Relaxed structures from a DFT study of Si substituting for Ni at the coincidence interface of Si-terminated NiSi2(111) with N-terminated TiN(111)

They can include metastable forms and reference structures, such as a clean host or a free molecule. Learned potentials proposed many of the starting structures, and made any amorphous part.

A slab (N48Ni35Si73Ti36), relaxed in r2SCAN with the first 45 atoms held:
192
Lattice="9.52 3.2978 0 -7.616 6.5957 0 0 0 37.05" pbc="T T F"
Ti 0.306 1.656 12.431
Ti 2.287 3.661 12.417
Ti -0.454 4.377 12.404
Ti -3.348 4.911 12.533
Ti 3.202 8.759 12.548
Ti -2.504 2.222 12.554
Ti 5.094 3.204 12.62
Ti 4.212 5.913 12.556
Ti 1.45 6.527 12.563
Ti -1.447 7.036 12.591
Ti -4.405 7.54 12.559
Ti 0.417 9.352 12.62
N 1.895 2.041 13.598
N -0.888 2.814 13.59
N 1.159 4.834 13.589
N 6.697 3.858 13.659
N -1.688 5.34 13.724
N 0.177 7.631 13.656
N -2.803 8.081 13.655
N 0.099 0.089 13.759
N -3.789 3.319 13.809
N 3.753 4.257 13.755
N -4.71 5.871 13.808
N 3.059 7.093 13.819
Si -4.98 4.329 14.694
Si 1.004 1.163 14.906
Si -1.187 4.036 14.895
Si 2.369 4.491 14.895
Si 6.536 4.207 15.338
Si 0.58 7.601 15.334
Si -3.011 7.752 15.336
Ni -3.132 3.182 15.876
Ni -4.908 6.486 15.88
Ni 2.627 6.594 15.879
Ni 0.74 3.223 16.095
Ni 8.427 3.162 16.114
Ni 4.562 3.312 16.117
Ni -1.251 6.493 16.138
Si -1.142 2.089 16.631
Si 2.664 2.154 16.641
Si 0.696 5.419 16.644
Si -3.08 5.336 16.718
Si 4.481 5.473 16.72
Si -1.163 8.72 16.693
Si 2.723 8.744 16.725
N 1.996 2.125 6.501
N -0.874 2.678 6.5
N -3.728 3.229 6.519
N 6.744 3.775 6.528
N 3.9 4.328 6.516
N 1.041 4.887 6.5
N -1.82 5.435 6.512
N -4.672 5.974 6.518
N 2.944 7.083 6.52
N 0.085 7.637 6.527
N -2.762 8.176 6.526
N 1.986 9.822 6.516
Ti -1.184 1.029 7.331
Ti 3.579 2.682 7.33
Ti 0.721 3.231 7.297
Ti -2.134 3.782 7.318
Ti -4.991 4.33 7.335
Ti 5.485 4.878 7.342
Ti 2.627 5.427 7.323
Ti -0.233 5.981 7.326
Ti -3.09 6.533 7.337
Ti -5.947 7.078 7.322
Ti 1.67 8.173 7.343
Ti -1.183 8.727 7.362
N 0.393 1.575 8.839
N 2.318 3.772 8.839
N -0.547 4.34 8.835
N 5.162 3.219 8.886
N -3.403 4.881 8.879
N -6.265 5.43 8.884
N 7.048 5.429 8.867
N 4.211 5.973 8.883
N 1.366 6.543 8.866
N -1.489 7.083 8.881
N -4.349 7.611 8.866
N 0.394 9.285 8.886
Ti 1.992 2.112 9.978
Ti -0.881 2.685 9.974
Ti 3.898 4.327 10.013
Ti 1.054 4.891 9.973
Ti -1.818 5.434 9.998
Ti -4.673 5.966 10.036
Ti -7.534 6.525 10.014
Ti 5.786 6.531 10.035
Ti 2.952 7.087 10.043
Ti 6.732 3.783 10.067
Ti 0.103 7.642 10.062
Ti -2.766 8.16 10.06
N 0.72 3.228 11.178
N -2.138 3.798 11.239
N 2.64 5.42 11.249
N -5.958 7.067 11.249
N 3.586 2.629 11.268
N -4.992 4.328 11.297
N 8.289 4.347 11.269
N 5.463 4.866 11.301
N -0.192 6.013 11.259
N -3.068 6.52 11.29
N 1.669 8.198 11.3
N -1.183 8.73 11.346
Si -3.1 3.208 18.184
Si -4.944 6.487 18.187
Si 2.653 6.56 18.192
Si 0.75 3.215 18.309
Si 8.413 3.229 18.323
Si 4.518 3.267 18.324
Si -1.185 6.472 18.338
Ni -1.196 2.14 19.034
Ni 2.661 2.065 19.046
Ni 0.775 5.445 19.035
Ni -1.166 8.725 19.022
Ni -3.091 5.379 19.084
Ni 4.529 5.461 19.085
Ni 2.684 8.724 19.105
Si 0.73 1.038 19.818
Si -1.152 4.326 19.799
Si 2.644 4.299 19.781
Si 6.442 4.334 19.804
Si -3.055 7.592 19.819
Si 0.749 7.629 19.807
Si -4.972 4.323 19.865
Si -1.164 2.135 21.372
Si 2.662 2.086 21.379
Si -3.084 5.404 21.392
Si 0.753 5.418 21.36
Si 4.559 5.436 21.388
Si -1.158 8.727 21.369
Si 2.65 8.724 21.413
Ni -1.157 4.339 22.119
Ni 2.658 4.283 22.089
Ni 6.47 4.335 22.133
Ni 0.721 7.615 22.134
Ni 0.726 1.042 22.167
Ni -4.978 4.322 22.196
Ni -3.035 7.597 22.16
Si -3.045 3.227 22.935
Si 0.727 3.241 22.932
Si 4.589 3.225 22.893
Si 8.352 3.224 22.937
Si -4.983 6.542 22.932
Si 2.626 6.491 22.87
Si -1.153 6.486 22.991
Si 2.683 4.29 24.424
Si -1.181 4.267 24.532
Si -4.981 4.355 24.498
Si -3.034 7.609 24.499
Si 0.722 7.583 24.471
Si 0.647 1.097 24.6
Si 6.566 4.376 24.551
Ni 2.624 6.466 25.132
Ni 8.358 3.127 25.216
Ni 4.634 3.224 25.165
Ni -3.114 3.273 25.21
Ni 0.773 3.315 25.211
Ni -4.973 6.578 25.219
Ni -1.155 6.482 25.334
Si 2.683 2.184 25.924
Si 2.67 8.679 25.908
Si 4.55 5.414 25.956
Si -3.12 5.43 26.078
Si 0.755 5.424 26.147
Si -1.143 8.716 26.074
Ni -1.169 2.082 26.486
Si 0.674 3.083 27.519
Si -3.031 3.194 27.541
Si 4.619 3.233 27.515
Si 2.661 6.48 27.464
Si 8.432 3.246 27.567
Si -5.024 6.623 27.637
Si -1.254 6.571 27.678
Ni 2.708 2.296 28.126
Ni 2.669 8.566 28.111
Ni 4.509 5.426 28.198
Ni -3.144 5.426 28.374
Ni -1.142 8.764 28.402
Si 0.762 5.388 28.804
Ni 0.728 1.018 28.866
Si -1.224 2.132 28.946
Si -3.165 7.691 29.193
Si 6.224 4.288 29.347
Si 4.525 7.619 29.323
Si 0.797 7.844 29.316
Si -1.394 4.482 29.417
Si 2.771 4.227 29.486
Si 2.425 1.836 30.39
Si 2.705 9.091 30.362
Si 4.532 5.449 30.605
